Computed values

bare Ru(0001) surface, band of the antisymmetric Ru-C stretch of CH2 bonded to three Ru (mixed with the twist of CH2 bonded to three Ru; the higher in wavenumber of 2 such; one mode per cell) at the reacting site after the step Me* → CH2* + H* (earlier: Me is adsorbed alone), 1.0 nm² cell by r2SCAN+rVV10 (remark: such values missed their lab check in r2SCAN+rVV10; the product may have lower forms) => harmonic vibrational frequency 386 cm^-1
Mo(110) + 0.5 ML O (3-fold hollow, 2×1), one impact of a neutral 50 eV Ar atom, incident along the normal, on a line that passes 0.72 Å from O 1.1 Å above the top and 0.97 Å from Mo 0.1 Å below the top, slab at 0 K by PBEsol on r2SCAN geometries (remark: not checked against measurements; one trajectory, not a mean) => energy of the relaxed post-impact slab and all outgoing species at rest, relative to the initial slab plus the isolated projectile 0.50 eV
wurtzite gallium mononitride, pair made of arsenic replacing nitrogen and lithium replacing gallium, charge +1, spin 1/2, about C1 symmetry, nucleus: N with 1 Li at 1.89 Å and 3 Ga at 1.90 to 1.93 Å, 2.75 Å from the atom with the most spin by HSE06 hybrid DFT (remark: a lower, rearranged state exists) => smallest-magnitude principal value of the ¹⁴N hyperfine tensor 17.6 MHz, principal component of A(¹⁴N) with the second-largest magnitude 17.6 MHz, largest-magnitude principal value of the ¹⁴N hyperfine tensor 42.4 MHz, core-polarization contribution to the ¹⁴N isotropic hyperfine coupling constant -8.16 MHz
amorphous InGaZnO_x (In/Ga/Zn molar ratio 3/1/1), O atom (bonded to 3 In; 3.69 Å from the defect) at an O vacancy holding one H (charge -1; as H on metal; the missing O was bonded to 2 In and 2 Zn; nearest metals Zn at 1.7 Å, In at 1.9 Å, Zn at 2.2 Å, In at 2.4 Å and Zn at 3.3 Å) by LAK on r2SCAN geometries (remark: such values missed their lab check; a learned potential made the glass; it may ionize in a larger cell; metals trap two of the electrons, and in HSE06 such forms are almost never as stable as charge +1) => oxygen-17 quadrupolar coupling C_Q 4.56 MHz
cubic carbon (C) (Fd-3m), pair made of a vacancy and the hydrogen interstitial, net spin 2 μB at charge -1 and 1 μB at charge -2 by r2SCAN meta-GGA (remark: such values missed their lab check) => ΔE_rel at q = -1, initial geometry q = -2 0.15 eV, Huang–Rhys factor for lattice relaxation after the charge-state change -2 → -1, evaluated in charge state -1 1.7, effective harmonic phonon energy of the q = -1 potential energy curve in the -1/-2 configuration coordinate diagram 89 meV, ΔE_rel at q = -2, initial geometry q = -1 0.11 eV, Huang–Rhys factor for lattice relaxation after the charge-state change -1 → -2, evaluated in charge state -2 1.3, effective harmonic phonon energy of the q = -2 potential energy curve in the -1/-2 configuration coordinate diagram 81 meV
(101) facet of SiO2 in the α-cristobalite phase capped with 4.9 OCH3 per nm², surface O atom (bonded to Si, and to B of the adsorbate; 1.2 Å below the adsorbate-free surface's top heavy atom) beside reacted BCl3 (split into BCl2 (on O) and CH3Cl (with CH3 from the slab, with no bond to the surface)), coverage 0.61 per nm² by r2SCAN+rVV10 (remark: other products may be lower) => O–Si bond length 1.63 Å, surface–adsorbate O–B bond length 1.33 Å
amorphous Ta2O5 with 4.7 OH/nm², reaction O-Ta(NtBu)(NEt2)2* + H2O → O-Ta(NtBu)(NEt2)(OH)* + HNEt2 (co-reactant's ligand exchange; following O-H* + Ta(NtBu)(NEt2)3 → O-Ta(NtBu)(NEt2)2* + HNEt2; the grafted Ta is bonded to one O of the surface), 1.27 nm² cell by r2SCAN+rVV10 (remark: one patch of a glass that a learned potential made; the starting surface has a lower form) => R(H-N) in the transition-state geometry, new bond 1.39 Å, R(Ta-O) in the transition-state geometry, new bond 2.18 Å, R(O-H) in the transition-state geometry, bond broken 1.14 Å, R(Ta-N) in the transition-state geometry, bond broken 2.17 Å, lower bound on ν‡ (imaginary mode, absolute value) 882 cm^-1
amorphous In-Ga-O with In:Ga = 1:5, O atom (bonded to 4 Ga; 3.03 Å from the defect) at an O vacancy (charge 0; the missing O was bonded to 3 Ga; nearest metals Ga at 1.4 Å, Ga at 1.7 Å, Ga at 2.8 Å, Ga at 3.1 Å and Ga at 3.3 Å) by LAK on r2SCAN geometries (remark: such values missed their lab check; a learned potential made the glass; includes a lasting rearrangement of the glass; the sign means little, as η is near 1) => oxygen-17 quadrupolar coupling C_Q 2.60 MHz
amorphous In-Ga-O with In:Ga = 2:1, O atom (bonded to 4 In at 2.15 to 2.32 Å), defect-free, quenched sample 4 by LAK on r2SCAN geometries (remark: such values missed their lab check; a learned potential made the glass) => oxygen-17 quadrupolar coupling C_Q -1.61 MHz
bare (0001)-oriented β-Si3N4 surface, N atom (bonded to 2 C and Ti) of intact adsorbed Ti(NMe2)4, coverage 0.67 per nm² by HSE06 ΔSCF on r2SCAN+rVV10 geometries (remark: its lab check passed, but had no case like this; the surface is metastable, as it has a lower form; at best metastable, as a reacted form is lower; less sure, as electrons probably drifted into a level that the hole pulls down) => N 1s BE (vs. E_vac of the adsorbate-free surface, one-point calibration to experiment) 405.06 eV, N 1s relative binding energy (substrate line set to zero) 2.41 eV
clean (111) surface of Cu2O, C atom (in C8H21N2Si; bonded to 3 H and C, and to Cu of the surface) of reacted SiH2(NHtBu)2 (split into C8H21N2Si (on Cu and O) and OH (with O from the slab, with no bond to the surface)), coverage 0.81 per nm² by r2SCAN+rVV10 (remark: another termination may be more stable; the surface is metastable, as it has a lower form; includes a rearrangement of the slab; other products may be lower) => length of the shortest carbon–hydrogen bond 1.09 Å, longest C–H bond length 1.12 Å, interatomic distance between bonded C atoms 1.54 Å, carbon–copper bond distance to the surface 2.30 Å, vertical distance above the highest heavy atom of the adsorbate-free surface 1.4 Å
a-Si4O5N2, reaction Si-N + H2 → Si-H + H-N of one molecule with one Si-N bond, at one 1.71 Å bond picked as typical, with the attacked Si bonded to 1 O and 3 N, and the leaving N to 3 Si at angles of 113° and 119° to the bond, with the molecule beside it, before it reacts by r2SCAN+rVV10 (remark: a learned potential made the glass) => d(Si–N) between the attacked and leaving atoms 1.71 Å, Si–H distance (attacked atom to the molecule's attacking atom) 3.85 Å, attacking hydrogen–transferred hydrogen separation 0.74 Å, N(leaving)–H(transferred) distance 3.47 Å
cubic iridium (Ir) (Fm-3m), (111) cleavage through a layer of interstitial H, 15.63 H per nm² or 1 per primitive cell of the plane, neutral cell, cut between atomic planes 2.22 Å apart by r2SCAN meta-GGA => traction at a rigid opening displacement of 0.25 Å 18.1 GPa, traction at a rigid opening displacement of 0.32 Å 18.5 GPa, traction at a rigid opening displacement of 0.45 Å 17.2 GPa, traction at a rigid opening displacement of 0.65 Å 13.2 GPa, traction at a rigid opening displacement of 0.9 Å 8.42 GPa, traction at a rigid opening displacement of 1.4 Å 3.70 GPa
amorphous InGaZnO_x (In/Ga/Zn molar ratio 3/2/1), O atom (neighbours Ga at 1.86 Å (which has 5 O), Zn at 1.88 Å (3 O), In at 2.05 Å (5 O); 3.65 Å from the defect) at an O vacancy holding one H (charge +1; as H on metal; the missing O was bonded to 1 Ga and 3 Zn; nearest metals Ga at 1.8 Å, Zn at 2.1 Å, Zn at 2.4 Å, Zn at 2.5 Å and In at 3.2 Å) by HSE06 on r2SCAN geometries (remark: such values missed their lab check; a learned potential made the glass) => oxygen-17 quadrupolar coupling C_Q 5.34 MHz, ηQ 0.41
the gas-phase dissociative electron attachment e⁻ + TeMe(OSiMe3) → Te(OSiMe3)⁻ + CH3 by ωB97M-V//ωB97X-D3(BJ) (remark: not checked against measurements) => thermochemical threshold at 0 K 0.22 eV
initially bare TiN(100), then modified (N replaced by O: 2.8 per nm²), recoil ejection of TiO2 from the surface, kick along the outward normal to the group TiO2 as a whole with ligands that it shared with its neighbours, which has 3 Ti-N and 8 O-Ti bonds to the surface and whose Ti lies 0.22 Å below the highest atom, 0.71 nm² cell at 0 K by r2SCAN meta-GGA (remark: not checked against measurements) => energy to remove a neutral TiO2 fragment to infinity without any relaxation 16.36 eV
rutile germanium(IV) oxide, zinc replacing germanium, charge -1, spin 1/2, about D2h symmetry, nucleus: O with 2 Ge at 1.84 to 1.87 Å and 1 Zn at 1.95 Å, 1.95 Å from the atom with the most spin, mean of 4 alike by r2SCAN on HSE06 geometries (remark: in a test radical the isotropic part was over 25% off the all-electron value) => ¹⁷O hyperfine coupling (Axx + Ayy + Azz)/3 -38.4 MHz, anisotropic part b of the ¹⁷O hyperfine interaction (A∥ = a_iso + 2b) -26.0 MHz
the reactant complex of the gas-phase ligand exchange TiH2Br2 + AlH3 → TiH3Br + AlH2Br, singlet by ωB97X-D3(BJ) => Al–Br distance (bond formed in the reaction) 4.26 Å, Al-Br Mayer bond order (bond formed by the reaction) 0.00
Si–N bond cleavage in SiF3-NHCH3 (a cluster model of SiCN) by H3PO4 in aqueous solution, 3 further explicit waters, etchant at 1 mol/L, associative path by PBE0-D3(BJ)/SMD//B3LYP-D4 (remark: this method missed its lab check) => ΔG_IM4 relative to the sum of the isolated reactants (adduct, T = 25 °C) -59.9 kJ mol⁻¹, G_rel of the 5th TS (Si-N bond scission, T = 25 °C, referenced to separated reactants) 3.1 kJ mol⁻¹, relative free energy of the product complex (PC) at 25 °C, with the sum of the isolated reactants set to zero -91.4 kJ mol⁻¹
Si–Si bond cleavage in the silicon cluster model SiH(OH)2-SiH3 by HF2⁻ in the presence of NH4⁺ in aqueous solution, 3 further explicit waters, etchant at 1 mol/L, its parts already together, associative path by LC-ωPBE-D3(BJ)/SMD//B3LYP-D4 (remark: this method missed its lab check) => reactant-complex free energy at 25 °C, referenced to the free reactants 18.8 kJ mol⁻¹, relative Gibbs energy of TS1 (Si-F formation, 25 °C, separated reactants taken as zero) 51.2 kJ mol⁻¹, ΔG of the first intermediate (adduct) vs. separated reactants at 25 °C 39.9 kJ mol⁻¹, free energy of the second transition state (Si–Si bond breaking) with respect to the isolated reactants at 25 °C 78.4 kJ mol⁻¹, Gibbs free energy change at 25 °C from the separated reactants to the second intermediate, with the bond broken and a new group bonded to the central atom 62.0 kJ mol⁻¹, relative free energy of the product complex (PC) at 25 °C, with the sum of the isolated reactants set to zero -103.6 kJ mol⁻¹
hexagonal niobium disilicide (NbSi2) (P6_222), O bound to the Si vacancy, O next to 1 Si by r2SCAN meta-GGA => shortest oxygen-silicon distance 1.69 Å, distance from O to the nearest ideal Si lattice site (vacant) 1.05 Å
clean InP(110) surface, reaction AsH2C(CH3)3(g) → AsHC(CH3)3* + H* (dissociative adsorption; AsHC(CH3)3 goes to the In atom and H to the P atom) at two top atoms that face each other across a trough (bare In and bare P), 1.47 nm² cell by r2SCAN+rVV10 (remark: this method missed its lab check on barriers) => energy barrier relative to the adsorbed reactants 0.41 eV, barrier height measured from the separated reactants -0.60 eV, Ea,rev 0.24 eV
OH- and H-passivated Ge(100)-2×1 (one of each per dimer, OH lining one side of the row and H the other), Zr atom (in C6H18N3Zr; bonded to 3 N, and to O of the surface) of the adsorbed product of the step O-H* + Zr(NMe2)4 → O-Zr(NMe2)3* + HNMe2, coverage 0.78 per nm² by r2SCAN ΔSCF on r2SCAN+rVV10 geometries (remark: its lab check passed, but had no case like this; its calibration, in a metal, may not carry over; the product may have lower forms; less sure for a transition metal in a compound) => Zr 3d5/2 BE (vs. E_vac of the adsorbate-free surface, one-point calibration to experiment) 185.08 eV
adlayer of dmap on Al-terminated NiAl(100), 1.49 nm² cell, dmap: 1-dimethylamino-2-propoxide by rev-vdW-DF2 (remark: not checked against measurements) => ΔEf per adsorbate at θ = 4.7 nm⁻² (ref. CH4(g), H2O(g), NH3(g), H2(g)) 2.99 eV